r2SCAN+rVV10 predicts that monoclinic C5H5ClCuN3O2 (space group P21/c, #14) has a mean Bader basin volume (Cu) of 13.4 Å³, a mean Bader basin volume (C) of 8.7 Å³, a mean Bader basin volume (O) of 17.0 Å³, a mean Bader basin volume (N) of 12.0 Å³, a mean Bader basin volume (H) of 4.5 Å³ and a mean Bader basin volume (Cl) of 26.4 Å³.
r2SCAN+rVV10 predicts that KV5Te8 (space group C2/m) has a mean Bader basin volume (K) of 23.2 Å³, a mean Bader basin volume (V) of 12.0 Å³ and a mean Bader basin volume (Te) of 35.7 Å³.
r²SCAN gives Na2UNpN4 (space group P2/m) a mean Bader basin volume (Na) of 9.1 Å³, a mean Bader basin volume (U) of 16.4 Å³, a mean Bader basin volume (Np) of 17.4 Å³ and a mean Bader basin volume (N) of 16.9 Å³.
r2SCAN+rVV10 gives orthorhombic intermetallic Ca6AuBi5 (space group Cmmm, #65) a mean Bader basin volume (Ca) of 15.3 Å³, a mean Bader basin volume (Au) of 36.7 Å³ and a mean Bader basin volume (Bi) of 44.5 Å³.